DFT results

compound & case & method & remark & initial-state O 1s binding-energy shift (relative to its element's mean in the defect-free film) [eV] & initial-state O 1s binding-energy shift (relative to the same atom without the defect) [eV] \\
\hline
amorphous indium zinc oxide with an atomic In:Zn ratio of 1:5 & O atom (bonded to 4 Zn; 3.19 Å from the defect) at interstitial H (charge -1; as a hydroxyl; nearest metals Zn at 2.4 Å, Zn at 2.6 Å, Zn at 2.7 Å, Zn at 2.9 Å and Zn at 3.0 Å) & r²SCAN & not checked against measurements; a learned potential made the glass; it may ionize in a larger cell; metals trap two of the electrons, and in HSE06 such forms are almost never as stable as charge +1; without the cell's charged background, about 0.2 eV higher per unit of positive charge; with the core hole its sign may differ & 0.16 & -0.03 \\
amorphous mixed oxide of indium, gallium and zinc in the atomic proportions 3:2:1 & O atom (bonded to 1 In and 2 Ga; 3.00 Å from the defect) at an O vacancy holding one H (charge +1; as H on metal; the missing O was bonded to 1 In, 1 Ga and 1 Zn; nearest metals Ga at 1.8 Å, In at 2.1 Å, Zn at 2.3 Å, Ga at 3.1 Å and In at 3.7 Å) & r²SCAN & not checked against measurements; a learned potential made the glass; without the cell's charged background, about 0.2 eV higher per unit of positive charge; with the core hole its sign may differ & -0.08 & 0.27 \\
amorphous gallium zinc oxide with an atomic Ga:Zn ratio of 2:1 & O atom (bonded to 2 Ga and 1 Zn; 3.92 Å from the defect) at an O vacancy (charge +2; the missing O was bonded to 2 Ga and 2 Zn; nearest metals Ga at 2.2 Å, Zn at 2.4 Å, Ga at 2.4 Å, Zn at 2.7 Å and Zn at 2.8 Å) & r²SCAN & not checked against measurements; a learned potential made the glass; without the cell's charged background, about 0.2 eV higher per unit of positive charge; with the core hole its sign may differ & -0.37 & 0.04 \\
In$_2$O$_3$ with an amorphous structure & O atom (bonded to 4 In; 3.28 Å from the defect) at interstitial H (charge +1; as a hydroxyl; nearest metals In at 2.4 Å, In at 2.6 Å, In at 2.7 Å, In at 2.9 Å and In at 3.0 Å) & r²SCAN & not checked against measurements; a learned potential made the glass; without the cell's charged background, about 0.2 eV higher per unit of positive charge; with the core hole its sign may differ & 0.47 & 0.12 \\
amorphous mixed oxide of indium, gallium and zinc in the atomic proportions 1:1:4 & O atom (bonded to 1 In and 3 Zn; 2.78 Å from the defect) at an O vacancy (charge +2; the missing O was bonded to 1 In and 3 Zn; nearest metals Zn at 1.8 Å, Zn at 2.0 Å, Zn at 2.2 Å, In at 2.4 Å and Ga at 3.5 Å) & r²SCAN & not checked against measurements; a learned potential made the glass; without the cell's charged background, about 0.2 eV higher per unit of positive charge; with the core hole its sign may differ & -0.18 & 0.10 \\
amorphous InGaZnO4 of low density (4.75 g/cm³) & O atom (bonded to 2 In and 1 Ga; 3.83 Å from the defect) at an O vacancy holding one H (charge -1; as H on metal; the missing O was bonded to 3 In; nearest metals In at 1.7 Å, In at 1.7 Å, In at 2.2 Å, Zn at 3.1 Å and Zn at 3.3 Å) & r²SCAN & not checked against measurements; a learned potential made the glass; it may ionize in a larger cell; metals trap two of the electrons, and in HSE06 such forms are almost never as stable as charge +1; without the cell's charged background, about 0.2 eV higher per unit of positive charge; with the core hole its sign may differ & -0.33 & 0.11 \\
amorphous indium gallium oxide with an atomic In:Ga ratio of 1:1 & O atom (bonded to 2 In and 1 Ga; to 1 In and 2 Ga without the defect; 3.86 Å from the defect) at interstitial H (charge -1; as a hydroxyl; nearest metals Ga at 2.6 Å, In at 2.6 Å, In at 2.6 Å, Ga at 3.1 Å and In at 3.2 Å) & r²SCAN & not checked against measurements; a learned potential made the glass; it may ionize in a larger cell; metals trap two of the electrons, and in HSE06 such forms are almost never as stable as charge +1; includes a lasting rearrangement of the glass; without the cell's charged background, about 0.2 eV higher per unit of positive charge; with the core hole its sign may differ & -0.84 & -0.42 \\
amorphous indium zinc oxide with an atomic In:Zn ratio of 1:3 & O atom (bonded to 1 In and 3 Zn; 3.63 Å from the defect) at an O vacancy (charge +2; the missing O was bonded to 1 In and 3 Zn; nearest metals Zn at 2.1 Å, Zn at 2.1 Å, In at 2.5 Å, Zn at 2.8 Å and In at 3.3 Å) & r²SCAN & not checked against measurements; a learned potential made the glass; without the cell's charged background, about 0.2 eV higher per unit of positive charge; with the core hole its sign may differ & 0.26 & 0.04 \\
amorphous indium gallium oxide with an atomic In:Ga ratio of 1:5 & O atom (neighbours Ga at 1.86 Å (which has 4 O), Ga at 1.87 Å (5 O), In at 2.05 Å (5 O); 3.35 Å from the defect) at an O vacancy (charge 0; the missing O was bonded to 1 In and 2 Ga; nearest metals Ga at 1.3 Å, Ga at 1.4 Å, In at 2.6 Å, Ga at 3.3 Å and In at 3.7 Å) & r²SCAN & not checked against measurements; a learned potential made the glass; with the core hole its sign may differ & 0.14 & -0.30 \\
amorphous mixed oxide of indium, gallium and zinc in the atomic proportions 5:1:3 & O atom (bonded to 2 In and 2 Zn; 3.30 Å from the defect) at interstitial H (charge -1; as H on metal; nearest metals Zn at 1.7 Å, In at 1.9 Å, Zn at 2.6 Å, In at 3.2 Å and In at 3.3 Å) & r²SCAN & not checked against measurements; a learned potential made the glass; usually not the lowest form at this charge; includes a lasting rearrangement of the glass; without the cell's charged background, about 0.2 eV higher per unit of positive charge; with the core hole its sign may differ & 0.29 & 0.08 \\
amorphous mixed oxide of indium, gallium and zinc in the atomic proportions 1:4:1 & O atom (bonded to 1 In and 2 Ga; 3.05 Å from the defect) at interstitial H (charge +1; as a hydroxyl; nearest metals Ga at 2.3 Å, Ga at 2.4 Å, Zn at 2.5 Å, Zn at 2.6 Å and Ga at 3.1 Å) & r²SCAN & not checked against measurements; a learned potential made the glass; without the cell's charged background, about 0.2 eV higher per unit of positive charge; with the core hole its sign may differ & 0.13 & 0.15 \\
amorphous In-Ga-Zn oxide (In:Ga:Zn = 2:1:3) & O atom (bonded to 1 In and 3 Zn; 3.27 Å from the defect) at an O vacancy holding one H (charge -1; as H on metal; the missing O was bonded to 1 In and 3 Zn; nearest metals In at 1.6 Å, Zn at 2.0 Å, Zn at 2.0 Å, Zn at 2.2 Å and Zn at 3.1 Å) & r²SCAN & not checked against measurements; a learned potential made the glass; it may ionize in a larger cell; metals trap two of the electrons, and in HSE06 such forms are almost never as stable as charge +1; without the cell's charged background, about 0.2 eV higher per unit of positive charge; with the core hole its sign may differ & 0.08 & 0.17 \\
amorphous indium zinc oxide with an atomic In:Zn ratio of 5:1 & O atom (bonded to 3 In and 1 Zn; 2.76 Å from the defect) at an O vacancy (charge +2; the missing O was bonded to 3 In; nearest metals In at 2.2 Å, In at 2.4 Å, In at 2.7 Å, Zn at 2.9 Å and In at 3.4 Å) & r²SCAN & not checked against measurements; a learned potential made the glass; without the cell's charged background, about 0.2 eV higher per unit of positive charge; with the core hole its sign may differ & 0.09 & 0.31 \\
amorphous indium zinc oxide with an atomic In:Zn ratio of 2:1 & O atom (neighbours In at 2.10 Å (which has 3 O), In at 2.10 Å (5 O), In at 2.24 Å (6 O); 2.3 Å from the defect) at an O vacancy (charge 0; the missing O was bonded to 4 In; nearest metals In at 1.4 Å, In at 2.0 Å, In at 2.4 Å, In at 2.8 Å and Zn at 3.7 Å) & r²SCAN & not checked against measurements; a learned potential made the glass; with the core hole its sign may differ & 0.00 & 0.48 \\
amorphous Ga-Zn oxide (Ga:Zn = 1:2) & O atom (bonded to 1 Ga and 3 Zn; 3.22 Å from the defect) at an O vacancy (charge 0; the missing O was bonded to 1 Ga and 3 Zn; nearest metals Zn at 1.5 Å, Ga at 1.7 Å, Zn at 2.2 Å, Zn at 2.2 Å and Zn at 3.3 Å) & r²SCAN & not checked against measurements; a learned potential made the glass; with the core hole its sign may differ & -0.16 & -0.06 \\
amorphous In-Ga-Zn oxide (In:Ga:Zn = 2:3:1) & O atom (bonded to 1 In and 2 Ga; 2.98 Å from the defect) at an O vacancy (charge 0; the missing O was bonded to 1 In and 2 Ga; nearest metals Ga at 1.7 Å, Ga at 1.8 Å, In at 2.6 Å, In at 3.2 Å and Zn at 3.5 Å) & r²SCAN & not checked against measurements; a learned potential made the glass; with the core hole its sign may differ & -0.03 & 0.04 \\
amorphous In-Ga-Zn oxide (In:Ga:Zn = 2:1:1) & O atom (bonded to 1 In, 1 Ga and 1 Zn; 3.36 Å from the defect) at interstitial H (charge -1; as H on metal; nearest metals In at 1.8 Å, In at 1.9 Å, Zn at 2.7 Å, Zn at 3.0 Å and In at 3.2 Å) & r²SCAN & not checked against measurements; a learned potential made the glass; usually not the lowest form at this charge; without the cell's charged background, about 0.2 eV higher per unit of positive charge; with the core hole its sign may differ & -0.39 & -0.32 \\
amorphous indium gallium oxide with an atomic In:Ga ratio of 2:1 & O atom (bonded to 1 In and 2 Ga; 2.60 Å from the defect) at an O vacancy with one H 4.3 Å away (charge -1; as H on metal; the missing O was bonded to 2 In and 1 Ga; the metals nearest to the vacant site are In at 1.8 Å, In at 2.0 Å, In at 2.2 Å, In at 2.3 Å and In at 3.8 Å) & r²SCAN & not checked against measurements; a learned potential made the glass; it may ionize in a larger cell; metals trap two of the electrons, and in HSE06 such forms are almost never as stable as charge +1; without the cell's charged background, about 0.2 eV higher per unit of positive charge; with the core hole its sign may differ & 0.15 & -0.05 \\
amorphous indium gallium oxide with an atomic In:Ga ratio of 1:2 & O atom (bonded to 1 In and 2 Ga; 3.62 Å from the defect) at an O vacancy holding two H (charge +2; as one H on metal and a hydroxyl; the missing O was bonded to 1 In and 2 Ga; nearest metals Ga at 1.9 Å, In at 2.2 Å, Ga at 2.5 Å, Ga at 2.8 Å and Ga at 3.6 Å) & r²SCAN & not checked against measurements; a learned potential made the glass; without the cell's charged background, about 0.2 eV higher per unit of positive charge; with the core hole its sign may differ & 0.14 & 0.16 \\
amorphous mixed oxide of indium, gallium and zinc in the atomic proportions 1:3:2 & O atom (bonded to 1 In, 1 Ga and 1 Zn; 3.61 Å from the defect) at an O vacancy (charge +2; the missing O was bonded to 3 Ga and 1 Zn; nearest metals Ga at 2.1 Å, Ga at 2.3 Å, Ga at 2.3 Å, Zn at 2.4 Å and Ga at 3.0 Å) & r²SCAN & not checked against measurements; a learned potential made the glass; without the cell's charged background, about 0.2 eV higher per unit of positive charge; with the core hole its sign may differ & -0.16 & 0.41 \\
amorphous mixed oxide of indium, gallium and zinc in the atomic proportions 1:2:1 & O atom (bonded to 1 In, 1 Ga and 1 Zn; 3.93 Å from the defect) at an O vacancy holding two H (charge +2; as one H on metal and a hydroxyl; the missing O was bonded to 2 In, 1 Ga and 1 Zn; nearest metals Zn at 2.0 Å, In at 2.2 Å, In at 2.3 Å, Ga at 2.5 Å and In at 3.4 Å) & r²SCAN & not checked against measurements; a learned potential made the glass; without the cell's charged background, about 0.2 eV higher per unit of positive charge; with the core hole its sign may differ & -0.50 & -0.10 \\
amorphous In-Ga-Zn oxide (In:Ga:Zn = 1:3:6) & O atom (bonded to 1 Ga and 3 Zn; 2.93 Å from the defect) at an O vacancy with one H 3.7 Å away (charge -1; as H on metal; the missing O was bonded to 1 Ga and 3 Zn; the metals nearest to the vacant site are Ga at 1.3 Å, Ga at 1.7 Å, Zn at 2.3 Å, Zn at 3.3 Å and Zn at 3.4 Å) & r²SCAN & not checked against measurements; a learned potential made the glass; metals trap two of the electrons, and in HSE06 such forms are almost never as stable as charge +1; without the cell's charged background, about 0.2 eV higher per unit of positive charge; with the core hole its sign may differ & 0.74 & 0.08 \\
amorphous In-Ga-Zn oxide (In:Ga:Zn = 4:1:1) & O atom (of a hydroxyl; neighbours In at 2.04 Å (which has 6 O), In at 2.10 Å (6 O); H at 1.025 Å; 1.02 Å from the defect) at interstitial H (charge -1; as a hydroxyl; nearest metals Zn at 2.5 Å, In at 2.5 Å, In at 2.7 Å, In at 2.8 Å and In at 3.0 Å) & r²SCAN & not checked against measurements; a learned potential made the glass; metals trap two of the electrons, and in HSE06 such forms are almost never as stable as charge +1; includes a lasting rearrangement of the glass; without the cell's charged background, about 0.2 eV higher per unit of positive charge; with the core hole its sign may differ & -0.05 & 0.26 \\
amorphous gallium zinc oxide with an atomic Ga:Zn ratio of 1:1 & O atom (bonded to 1 Ga and 3 Zn; 3.34 Å from the defect) at an O vacancy holding one H (charge -1; as H on metal; the missing O was bonded to 2 Ga and 1 Zn; nearest metals Zn at 1.7 Å, Ga at 1.9 Å, Zn at 2.5 Å, Zn at 3.0 Å and Ga at 3.1 Å) & r²SCAN & not checked against measurements; a learned potential made the glass; metals trap two of the electrons; includes a lasting rearrangement of the glass; without the cell's charged background, about 0.2 eV higher per unit of positive charge; with the core hole its sign may differ & 0.50 & 0.08 \\